Simulation summary

BiSbSe2Te, sheet by DFT (PBEsol) => E_vac − E_VBM 5.59 eV
InGa3Al2N6 (space group P-4m2) by DFT (PBEsol) => unit cell dimension a 3.206 Å, unit-cell edge length c 13.63 Å